Computed values

r2SCAN gives a neutral Mn vacancy in MnB2 (space group P6/mmm) (24-atom cell, B-rich) (remark: doubtful: it includes the strain energy of another functional's geometry) a formation energy of 0.4 eV.
PBE+D4 predicts that a neutral O vacancy (6-fold site) in RbNaH2O2 (space group Pm) (36-atom cell, from the pure elements) (remark: doubtful: it includes the strain energy of another functional's geometry) has a formation energy of 3.6 eV.